gas-phase dissociative electron attachment e⁻ + i-C3F7OCH3 → CH3OCFCF3⁻ + CF3, parent molecule: heptafluoroisopropyl methyl ether
functional: PBE0-D3(BJ)//ωB97X-D3(BJ)
remark: not checked against measurements
thermochemical threshold energy at 0 K: 2.23 eV

the gas-phase ion-pair formation e⁻ + FCO → CO⁺ + F⁻ + e⁻
functional: ωB97M-V//ωB97X-D3(BJ)
remark: not checked against measurements
thermochemical threshold energy at 0 K: 12.35 eV

gas-phase ion-pair dissociation e⁻ + CH₂ClCH₂Cl → CH₂ClCHCl⁺ + H⁻ + e⁻, parent molecule: 1,2-dichloroethane
functional: B2GP-PLYP-D3(BJ)//ωB97X-D3(BJ)
remark: not checked against measurements
thermochemical threshold energy at 0 K: 11.68 eV

gas-phase ion-pair dissociation e⁻ + HfCl₂(OH)₂ → HfCl(OH)₂⁺ + Cl⁻ + e⁻
functional: r²SCAN-D4//ωB97X-D3(BJ)
remark: not checked against measurements
thermochemical threshold energy at 0 K: 8.66 eV

gas-phase dissociative ionization e⁻ + SiMeI2 → SiMeI⁺ + I + 2 e⁻
functional: r²SCAN-D4//ωB97X-D3(BJ)
remark: not checked against measurements
thermochemical threshold energy at 0 K: 10.24 eV

gas-phase negative-ion formation process NbO + e⁻ → O + Nb⁻
functional: B2GP-PLYP-D3(BJ)//ωB97X-D3(BJ)
remark: not checked against measurements; an atom's spin-orbit lowering may be too small
thermochemical threshold energy at 0 K: 7.12 eV

gas-phase dissociative electron attachment e⁻ + MnMe(CO)2 → Mn(CO)2⁻ + CH3
functional: CCSD(T)//ωB97X-D3(BJ)
remark: not checked against measurements; a ground state's spin is unsure
thermochemical threshold energy at 0 K: 1.61 eV

gas-phase dissociative ionization e⁻ + Hthd → thd⁺ (rearranged) + H + 2 e⁻, parent molecule: 2,2,6,6-tetramethyl-3,5-heptanedione (enol), thd: the neutral radical of the 2,2,6,6-tetramethyl-3,5-heptanedionato ligand
functional: ωB97M-V//ωB97X-D3(BJ)
thermochemical threshold energy at 0 K: 10.20 eV

electron-impact fragmentation of IrH(CO)₂ gas into the anion IrH(CO)⁻ and the cation CO⁺
functional: ωB97M-V//ωB97X-D3(BJ)
remark: not checked against measurements; includes a large, rough spin-orbit shift
thermochemical threshold energy at 0 K: 14.11 eV

gas-phase dissociative ionization e⁻ + BCl3(SMe2) → BCl2(SMe2)⁺ + Cl + 2 e⁻
functional: B2GP-PLYP-D3(BJ)//ωB97X-D3(BJ)
remark: not checked against measurements
thermochemical threshold energy at 0 K: 10.20 eV

reaction MoO₂I(g) + e⁻ → MoOI(g) + O⁻(g)
functional: PBE0-D3(BJ)//ωB97X-D3(BJ)
remark: not checked against measurements
thermochemical threshold energy at 0 K: 4.65 eV

gas-phase ion-pair formation e⁻ + GeH2(iPr) → GeH2⁻ + iPr⁺ + e⁻
functional: r²SCAN-D4//ωB97X-D3(BJ)
remark: not checked against measurements
thermochemical threshold energy at 0 K: 7.99 eV

electron-induced loss of a singly charged bromine cation from gas-phase GeF₂Br leaving neutral GeF₂ and 2 free electrons
functional: PBE0-D3(BJ)//ωB97X-D3(BJ)
remark: not checked against measurements
thermochemical threshold energy at 0 K: 12.98 eV

gas-phase dissociative electron attachment e⁻ + iBu → Me2C=CH2 + H⁻, parent molecule: isobutyl radical
functional: B2GP-PLYP-D3(BJ)//ωB97X-D3(BJ)
remark: not checked against measurements
thermochemical threshold energy at 0 K: 0.72 eV

gas-phase dissociative electron attachment e⁻ + SiCl2(NEt2) → SiCl2 + NEt2⁻
functional: r²SCAN-D4//ωB97X-D3(BJ)
remark: not checked against measurements
thermochemical threshold energy at 0 K: 1.70 eV

the gas-phase dissociative electron attachment e⁻ + Hf(NMe2)2(OEt) → Hf(NMe2)2 + OEt⁻
functional: PBE0-D3(BJ)//ωB97X-D3(BJ)
remark: not checked against measurements
thermochemical threshold energy at 0 K: 3.42 eV

the gas-phase dissociative ionization e⁻ + ReO2(NH2) → ReO2 + NH2⁺ + 2 e⁻
functional: B2GP-PLYP-D3(BJ)//ωB97X-D3(BJ)
remark: not checked against measurements
thermochemical threshold energy at 0 K: 15.90 eV

the gas-phase dissociative ionization e⁻ + GaH3(NHMe2) → GaH2(NHMe2) + H⁺ + 2 e⁻
functional: B2GP-PLYP-D3(BJ)//ωB97X-D3(BJ)
remark: not checked against measurements
thermochemical threshold energy at 0 K: 17.08 eV

gas-phase electron-impact dissociative ionization e + NH₂Cl → NH₂⁺ + Cl + 2e
functional: ωB97M-V//ωB97X-D3(BJ)
remark: not checked against measurements
thermochemical threshold energy at 0 K: 13.72 eV

electron-induced loss of a singly charged bromine cation from gas-phase SiFBrI₂ leaving neutral SiFI₂ and 2 free electrons
functional: CCSD(T)//ωB97X-D3(BJ)
remark: not checked against measurements
thermochemical threshold energy at 0 K: 15.45 eV

dissociative electron ionisation of an isolated Co(CO)(NO)(PH₃) molecule into Co(CO)(PH₃)⁺, neutral NO and 2 outgoing electrons
functional: PBE0-D3(BJ)//ωB97X-D3(BJ)
remark: not checked against measurements
thermochemical threshold energy at 0 K: 7.94 eV

gas-phase dissociative ionization e⁻ + AlMe(acac) → AlMe⁺ + acac + 2 e⁻, acac: acetylacetonato
functional: ωB97M-V//ωB97X-D3(BJ)
remark: not checked against measurements
thermochemical threshold energy at 0 K: 11.59 eV

the gas-phase dissociative ionization e⁻ + SnMe2Et → SnMe2⁺ + C2H5 + 2 e⁻
functional: B2GP-PLYP-D3(BJ)//ωB97X-D3(BJ)
remark: not checked against measurements
thermochemical threshold energy at 0 K: 9.08 eV

the gas-phase dissociative electron attachment e⁻ + (CF3)2CHOH → (CF3)2COH + H⁻, parent molecule: hexafluoroisopropanol
functional: ωB97M-V//ωB97X-D3(BJ)
remark: not checked against measurements
thermochemical threshold energy at 0 K: 3.28 eV